Calculated properties

According to rev-vdW-DF2//r2SCAN+rVV10, the reaction O(surface) + Cl2(g) → 2 Cl(surface) + 1/2 O2(g) on initially clean monoclinic HfO2(-111) with 6.9 O per nm² each replaced by 2 Cl (1.31 nm² surface cell) (remark: not checked against measurements; a rebuilt layer, which a real surface needn't reach) has an average reaction energy from zero to this coverage of 0.03 eV.
At the r2SCAN+rVV10 level, the reaction 1/2 H2(g) → H(surface) on Si(111) bearing one H per top Si atom, following adsorption of 6.9 H per nm² (1.15 nm² surface cell) (remark: this method missed its lab check on metals; a rebuilt layer, which a real surface needn't reach) shows an average reaction energy from zero to this coverage of 0.13 eV and an incremental reaction energy, averaged from 5.2 per nm² up to this coverage of 0.23 eV.